First-principles data

r2SCAN predicts that polar orthorhombic (Pca21) ZrO2 with La on 3.12% of the cation sites, Y on 3.12% of the cation sites and compensating vacancies on 1.56% of the O sites (stress-free, one quasi-random Zr30LaYO63 cell, uniform polarization reversal with the polar and spacer layers swapping roles) (remark: not checked against measurements) has a switching barrier E_b of 37.1 meV per formula unit, an energy difference between the reversed and initial states at fixed dopant positions of 16.2 meV per formula unit and a spontaneous polarisation along c, taken as half the switched charge of 45.4 μC cm⁻².

r2SCAN+rVV10 gives beryllium-doped HfO2 in the polar Pca2_1 phase, Be on 9.38% of cation sites with compensating V_O on 4.69% of O sites (stress-free, one quasi-random Hf29Be3O61 cell, uniform polarization reversal with oxygen crossing the cation planes, through Pbcm) (remark: not checked against measurements; the polar phase is strongly distorted; a more distorted form of the stress-free polar phase is lower; includes an atom's hop to another site) a switching barrier E_b of 132.9 meV per formula unit, an energy difference between the reversed and initial states at fixed dopant positions of 21.1 meV per formula unit and a spontaneous polarisation along c, taken as half the switched charge of 74.4 μC cm⁻².

HSE06 on r2SCAN+rVV10 geometries gives wurtzite GaN with 8.33% La on the cation sublattice ((0001) film at -2% biaxial strain, one quasi-random Ga44La4N48 cell, uniform polarization reversal through the layered hexagonal structure) (remark: not checked against measurements) a switching barrier E_b of 533.6 meV per formula unit.

LDA predicts that Gd,Ti-codoped polar orthorhombic (Pca2_1) ZrO2 with Gd on 6.25% and Ti on 3.12% of the cation sites and compensating vacancies on 1.56% of the O sites (stress-free, one quasi-random Zr29Gd2TiO63 cell, uniform polarization reversal with the polar and spacer layers swapping roles) (remark: not checked against measurements) has a switching barrier E_b of 16.9 meV per formula unit, an energy difference between the reversed and initial states at fixed dopant positions of 9.8 meV per formula unit and a spontaneous polarisation along c, taken as half the switched charge of 49.0 μC cm⁻².

r2SCAN predicts that polar orthorhombic (Pca21) Hf0.5Zr0.5O2 with Gd on 6.25% of the cation sites and compensating vacancies on 1.56% of the O sites ((111) film at -3% biaxial strain, one quasi-random Hf15Zr15Gd2O63 cell, uniform polarization reversal with oxygen crossing the cation planes, through Pbcm) (remark: not checked against measurements) has a switching barrier E_b of 122.8 meV per formula unit, an energy difference between the reversed and initial states at fixed dopant positions of 12.0 meV per formula unit and a spontaneous polarisation along c, taken as half the switched charge of 63.8 μC cm⁻².

r2SCAN+rVV10 predicts that polar orthorhombic (Pca2_1) HfO2, Ce on 6.25% of cation sites, dopants filling adjacent cation planes in turn, planes normal to the polar phase's c axis (stress-free, Hf30Ce2O64 cell, lowest unconstrained path found for polarization reversal in 32 formula units) (remark: not checked against measurements) has a switching barrier E_b of 63.3 meV per formula unit.

PBEsol gives polar o-HfO2 with 6.25% of the cations replaced by Si ((001) film at -3% biaxial strain, one quasi-random Hf30Si2O64 cell, uniform polarization reversal through the tetragonal structure) (remark: not checked against measurements; the tetragonal structure is distorted) a switching barrier E_b of 94.5 meV per formula unit, an energy difference between the reversed and initial states at fixed dopant positions of 12.4 meV per formula unit and a spontaneous polarisation along c, taken as half the switched charge of 57.4 μC cm⁻².

LDA predicts that polar o-ZrO2 with 6.25% of the cations replaced by Ti ((001) film at +2% biaxial strain, one quasi-random Zr30Ti2O64 cell, uniform polarization reversal with the polar and spacer layers swapping roles) (remark: not checked against measurements; probably an upper bound) has a switching barrier E_b of 11.8 meV per formula unit.

r2SCAN gives Y,Ti-codoped polar orthorhombic (Pca2_1) HfO2 with Y on 6.25% and Ti on 3.12% of the cation sites and compensating vacancies on 1.56% of the O sites (stress-free, one quasi-random Hf29Y2TiO63 cell, lowest unconstrained path found for polarization reversal in 32 formula units) (remark: not checked against measurements) a switching barrier E_b of 38.0 meV per formula unit.

r2SCAN+rVV10 predicts that lutetium-doped Hf0.5Zr0.5O2 in the polar Pca2_1 phase, Lu on 6.25% of cation sites with compensating V_O on 1.56% of O sites (stress-free, one quasi-random Hf15Zr15Lu2O63 cell, uniform polarization reversal with the polar and spacer layers swapping roles) (remark: not checked against measurements) has a switching barrier E_b of 50.1 meV per formula unit, an energy difference between the reversed and initial states at fixed dopant positions of 14.2 meV per formula unit and a spontaneous polarisation along c, taken as half the switched charge of 49.2 μC cm⁻².

r2SCAN+rVV10 predicts that polar orthorhombic (Pca21) HfO2 with Mg on 3.12% of the cation sites and compensating vacancies on 1.56% of the O sites ((111) film at +3% biaxial strain, one quasi-random Hf31MgO63 cell, uniform polarization reversal with the polar and spacer layers swapping roles) (remark: not checked against measurements; another path to the same state is lower) has a switching barrier E_b of 46.1 meV per formula unit.

HSE06 on r2SCAN+rVV10 geometries gives wurtzite GaN doped with Be on 12.5% of cation sites and charge-compensated by vacancies on 4.17% of the N sites (stress-free, one quasi-random Ga42Be6N46 cell, uniform polarization reversal through the layered hexagonal structure) (remark: not checked against measurements) a switching barrier E_b of 450.4 meV per formula unit.

LDA predicts that wurtzite AlN with 16.7% Er on the cation sublattice (stress-free, one quasi-random Al40Er8N48 cell, uniform polarization reversal through the layered hexagonal structure) (remark: not checked against measurements) has a switching barrier E_b of 185.7 meV per formula unit, an energy difference between the reversed and initial states at fixed dopant positions of 4.1 meV per formula unit and a spontaneous polarisation along c, taken as half the switched charge of 121.6 μC cm⁻².

r2SCAN+rVV10 gives wurtzite ZnO with 25% Cd on the cation sublattice (stress-free, one quasi-random Zn36Cd12O48 cell, uniform polarization reversal through the layered hexagonal structure) (remark: not checked against measurements) a switching barrier E_b of 93.7 meV per formula unit, an energy difference between the reversed and initial states at fixed dopant positions of 0.9 meV per formula unit and a spontaneous polarisation along c, taken as half the switched charge of 79.0 μC cm⁻².

r2SCAN+rVV10 predicts that polar o-ZrO2 with 25% of the cations replaced by Ti (stress-free, one quasi-random Zr24Ti8O64 cell, lowest unconstrained path found for polarization reversal in 32 formula units) (remark: not checked against measurements; may be too low) has a switching barrier E_b of 14.1 meV per formula unit.

PBEsol gives manganese-doped Hf0.5Zr0.5O2 in the polar Pca2_1 phase, Mn on 6.25% of cation sites with compensating V_O on 3.12% of O sites (stress-free, one quasi-random Hf15Zr15Mn2O62 cell, lowest unconstrained path found for polarization reversal in 32 formula units) (remark: not checked against measurements) a switching barrier E_b of 34.1 meV per formula unit.

r2SCAN+rVV10 gives polar orthorhombic (Pca21) Hf0.5Zr0.5O2 with Sc on 6.25% of the cation sites and compensating vacancies on 1.56% of the O sites ((001) film at +1% biaxial strain, one quasi-random Hf15Zr15Sc2O63 cell, uniform polarization reversal with oxygen crossing the cation planes, through Pbcm) (remark: not checked against measurements) a switching barrier E_b of 152.5 meV per formula unit, an energy difference between the reversed and initial states at fixed dopant positions of 2.7 meV per formula unit and a spontaneous polarisation along c, taken as half the switched charge of 67.8 μC cm⁻².

HSE06 on r2SCAN+rVV10 geometries predicts that Ta/N co-substituted polar orthorhombic ZrO2, Ta at 12.5% of the cation sublattice and N at 6.25% of the anion sublattice (stress-free, one quasi-random Zr28Ta4O60N4 cell, lowest unconstrained path found for polarization reversal in 32 formula units) (remark: not checked against measurements) has a switching barrier E_b of 40.4 meV per formula unit.

LDA predicts that polar orthorhombic (Pca21) Hf0.5Zr0.5O2 ((111) film at +1% biaxial strain, one quasi-random Hf16Zr16O64 cell, uniform polarization reversal with oxygen crossing the cation planes, through Pbcm) (remark: not checked against measurements) has a switching barrier E_b of 161.3 meV per formula unit and a spontaneous polarisation along c, taken as half the switched charge of 68.0 μC cm⁻².

LDA gives polar orthorhombic (Pca21) ZrO2 with Ce on 6.25% of the cation sites ((111) film at -3% biaxial strain, one quasi-random Zr30Ce2O64 cell, uniform polarization reversal with oxygen crossing the cation planes, through Pbcm) (remark: not checked against measurements) a switching barrier E_b of 102.7 meV per formula unit, an energy difference between the reversed and initial states at fixed dopant positions of 8.4 meV per formula unit and a spontaneous polarisation along c, taken as half the switched charge of 66.1 μC cm⁻².

r2SCAN predicts that wurtzite GaN with 41.7% Y on the cation sublattice (stress-free, one quasi-random Ga28Y20N48 cell, lowest unconstrained path found for polarization reversal in 48 formula units) (remark: not checked against measurements) has a switching barrier E_b of 43.2 meV per formula unit.

r2SCAN+rVV10 gives Pca2_1 Hf0.5Zr0.5O2:Sn with 6.25% Sn on the cation sublattice and 1.56% uncompensated O vacancies on the O sublattice (stress-free, one quasi-random Hf15Zr15Sn2O63 cell, uniform polarization reversal through the tetragonal structure) (remark: not checked against measurements) a switching barrier E_b of 55.7 meV per formula unit, an energy difference between the reversed and initial states at fixed dopant positions of 30.4 meV per formula unit and a spontaneous polarisation along c, taken as half the switched charge of 48.4 μC cm⁻².

LDA predicts that wurtzite ZnO with 8.33% Sr on the cation sublattice (stress-free, one quasi-random Zn44Sr4O48 cell, uniform polarization reversal through the layered hexagonal structure) (remark: not checked against measurements) has a switching barrier E_b of 128.7 meV per formula unit, an energy difference between the reversed and initial states at fixed dopant positions of 0.4 meV per formula unit and a spontaneous polarisation along c, taken as half the switched charge of 82.9 μC cm⁻².

HSE06 on r2SCAN+rVV10 geometries gives polar orthorhombic (Pca21) ZrO2 with Ca on 3.12% of the cation sites and compensating vacancies on 1.56% of the O sites ((001) film at +3% biaxial strain, one quasi-random Zr31CaO63 cell, uniform polarization reversal with the polar and spacer layers swapping roles) (remark: not checked against measurements; the path passes a structure below both polar states; may be too low, as this method's own top may lie elsewhere) a switching barrier E_b of 0.2 meV per formula unit.